Simulation summary

Compound  Space group  Functional  Result
tetragonal Ir4Zn2GaGe  P4/mmm, #123  DFT-r2SCAN  electrons per atom (filled shells, Ga 4p) 2.5; band centre from the Fermi level (filled shells, Ga 4p) -5.14 eV; electrons per atom (filled shells, Ge 4s) 1.4; band centre from the Fermi level (filled shells, Ge 4s) -10.72 eV; electrons per atom (filled shells, Ge 4p) 2.9; band centre from the Fermi level (filled shells, Ge 4p) -5.73 eV
tetragonal NbIr2Pt  P4/mmm, #123  DFT-r2SCAN  electrons per atom (filled shells, Nb 4d) 4.1; band centre from the Fermi level (filled shells, Nb 4d) -4.09 eV; electrons per atom (filled shells, Ir 5d) 7.9; band centre from the Fermi level (filled shells, Ir 5d) -3.69 eV; electrons per atom (filled shells, Pt 5d) 8.8; band centre from the Fermi level (filled shells, Pt 5d) -4.68 eV